formula & space group & system & theory & result \\
\hline
triclinic F4 N2 V1 & P$\bar{1}$, #2 & - & rVV10 & lowest zone-center optical phonon frequency (negative if imaginary) 29.03 cm^-1 \\
hexagonal F1 I2 Y1 & P6$_{3}$/mmc, #194 & - & HSE06+D3 & lowest zone-center optical phonon frequency (negative if imaginary) 11.55 cm^-1 \\
zinc-blende CdSe & F-43m & -3% uniaxial strain along [110] & PBE0 & lowest zone-center optical phonon frequency (negative if imaginary) 163.9 cm^-1 \\
orthorhombic Al4 Rh2 Ru1 & Cmmm, #65 & - & PET-OMat-S (machine-learned potential) & lowest zone-center optical phonon frequency (negative if imaginary) 86.75 cm^-1 \\
tetragonal Pt1 S1 & P4$_{2}$/m, #84 & -1.5% (001) biaxial strain & HSE & lowest zone-center optical phonon frequency (negative if imaginary) 86.58 cm^-1 \\
monoclinic Ge1 Li2 S1 Se3 Sn1 & Cm, #8 & +1.6% (100) biaxial strain, out-of-plane dimension fixed & r²SCAN & lowest zone-center optical phonon frequency (negative if imaginary) 39.60 cm^-1; direction-averaged optical dielectric constant 7.142; n$_{∞}$ (orientational average) 2.672 \\
tetragonal Ag3 Te2 & P4mm, #99 & - & HSE & lowest zone-center optical phonon frequency (negative if imaginary) 47.66 cm^-1 \\
L12 TiPd$_{3}$ & Pm$\bar{3}$m, #221 & uniaxially strained by -3% along [111] & GGA-PBEsol & lowest zone-center optical phonon frequency (negative if imaginary) 137.0 cm^-1 \\
monoclinic Bi1 O2 & C2/c, #15 & - & PET-OMat-S (machine-learned potential) & lowest zone-center optical phonon frequency (negative if imaginary) 50.54 cm^-1 \\
Cs2LiAlCl6 & Fm-3m & - & r²SCAN & lowest zone-center optical phonon frequency (negative if imaginary) 61.75 cm^-1; direction-averaged optical dielectric constant 2.865; n$_{∞}$ (orientational average) 1.693; n$_{e}$ − n$_{o}$ 0.000 \\
tetragonal Al3 Ga1 N4 & P$\bar{4}$m2, #115 & - & GGA-PBEsol & lowest zone-center optical phonon frequency (negative if imaginary) 182.0 cm^-1; average lattice thermal conductivity at 300 K 114.2 W/(m K); basal-plane (⊥ c) lattice thermal conductivity at T = 300 K 136.5 W/(m K); κ$_{L}$,c(300 K) 69.37 W/(m K); directionally averaged lattice thermal conductivity at 300 K without isotope scattering 118.3 W/(m K) \\
trigonal S1 Sn6 Te5 & P$\bar{3}$m1, #164 & - & r²SCAN & lowest zone-center optical phonon frequency (negative if imaginary) -70.57 cm^-1 \\